- titanium disilicide (TiSi₂) in No. 63, added Ga atom, on a Si site, having kicked out the Si atom: DFT-r2SCAN μ(Ga) 0 μB, relaxation volume ΔV_rel 22.6 Å^3, d_min(Ga-Si) 2.33 Å, d_min(Ga-Ti) 2.54 Å